Calculated properties

Ba3In2O6 in I4/mmm by GGA-PBEsol => optical absorption threshold at 10 per micron 3.490 eV, n at 589 nm 2.161, imaginary refractive index (589 nm) 0.181, n at 193 nm 2.188, imaginary refractive index (193 nm) 1.224
Al4ZrGeS10 in Amm2, -0.5% biaxial strain in the (100) plane by HSE06 => calculated minimum direct band gap 1.590 eV